When Ba2SnMo2N4 [P1] is calculated with r2SCAN meta-GGA, the formation energy is -0.75 eV atom⁻¹.

We ran r2SCAN meta-GGA on orthorhombic Fe2Ge [Pbcm, No. 57] and found that its volume per atom is 12.7 Å^3/atom.

We ran r2SCAN meta-GGA on NdYSc2O6 [P42/nmc] (remark: 4f levels left out) and found that its calculated minimum direct band gap is 4.56 eV.

We ran r2SCAN meta-GGA on BaCo4N2 [P-1] (remark: the magnetic order is undecided) and found that its largest site-resolved magnetic moment is 1.98 μ_B, its μ0M is 0.88 T, its Fermi-level spin polarization magnitude is 35 % and its energy of the lowest non-ferromagnetic order relative to the ferromagnetic state is 1 meV per magnetic atom.